Simulation summary

Compound, Space group, System, Functional, Remark, e²qQ/h for ⁶⁹Ga [MHz], net spin within the atom's Voronoi cell [electrons]
wurtzite GaN, "P6_3mc, no. 186", "Ir at an interstitial site (Ir_{i}), charge +2, spin 1/2, about Cs symmetry, nucleus: Ga with 4 N at 1.89 to 2.12 Å and 1 Ir at 2.54 Å, 2.54 Å from the atom with the most spin", PBEsol on HSE06 geometries, this charge is never the stable one, 51.2, 0.008